With r2SCAN meta-GGA, we obtain for orthorhombic AgNiCuAl (Pmmm) a D_calc of 8.119 g/cm^3, a mean NN distance of 2.585 Å, an a of 3.516 Å, a unit-cell parameter b of 3.789 Å, a c lattice constant of 3.947 Å and an average distance from the Ag site to its 12 nearest neighbors of 2.654 Å.